First-principles data

| Formula | Symmetry | Functional | Remark | ΔE<sub>mix</sub> vs. Cmcm TaP and Cmcm NbP [meV atom⁻¹] |
|---|---|---|---|---|
| ordered Ta<sub>0.5</sub>Nb<sub>0.5</sub>P | Pm | LDA | doubtful: it includes the strain energy of another functional's geometry | -2.923 |